crystal  space group  system  method  remark  result
VCo2SiGe  Cmcm  -  DFT-HSE06  doubtful: the cells may be in different spin or electronic states, so their differences needn't come from the stated change  volume per atom 13.4 Å³/atom
PtZrS2Se2  P-3m1  substitutional As impurity at the Se site, 1 out of 8  DFT (LDA)  doubtful: it includes the strain energy of another functional's geometry  energy of substitution 0.83 eV